Calculated properties

Task: estimate the r²SCAN result for an O atom (of a hydroxyl; neighbours Zn at 1.99 Å (which has 4 O), Zn at 2.00 Å (4 O), In at 2.32 Å (4 O); H at 0.972 Å; 0.97 Å from the defect) at interstitial H (charge -1; as a hydroxyl; nearest metals Zn at 2.3 Å, Zn at 2.5 Å, Zn at 2.6 Å, In at 2.7 Å and Ga at 3.3 Å) in amorphous InGaZnO$_4$ (a-InGaZnO$_4$) (remark: not checked against measurements; a learned potential made the glass; it may ionize in a larger cell; metals trap two of the electrons, and in HSE06 such forms are almost never as stable as charge +1; without the cell's charged background, about 0.2 eV higher per unit of positive charge; with the core hole its sign may differ).
Answer: initial-state O 1s binding-energy shift (relative to its element's mean in the defect-free film) 0.26 eV and initial-state O 1s binding-energy shift (relative to the same atom without the defect) 0.35 eV